calcite-type aluminium orthoborate (No. 167), temperature: 300, grain: 20, mass of: B, mass: 27.0; Boltzmann equation in the hybrid HSE06, with B's mass set to 27; mean lattice thermal conductivity at 300 K by the Boltzmann equation in HSE06, with one element's mass changed 36.47 W/(m K); lattice thermal conductivity in its best direction at 300 K by the Boltzmann equation in HSE06, with one element's mass changed 37.44 W/(m K); lattice thermal conductivity in its worst direction at 300 K by the Boltzmann equation in HSE06, with one element's mass changed 34.52 W/(m K); ratio of the best direction's lattice thermal conductivity to the worst's at 300 K by the Boltzmann equation in HSE06, with one element's mass changed 1.08; mean lattice thermal conductivity with one isotope of each element at 300 K by the Boltzmann equation in HSE06, with one element's mass changed 38.19 W/(m K); mean width of the phonons, as a share of their frequency, at 300 K by the Boltzmann equation in HSE06, with one element's mass changed 0.63 %